When a neutral Mg vacancy defect (VMg) in magnesite (magnesium carbonate) (relative to the pure elements, supercell of 40 atoms) is calculated with LAK (remark: doubtful: it includes the strain energy of another functional's geometry), the defect formation enthalpy ΔH_f is 10.3 eV.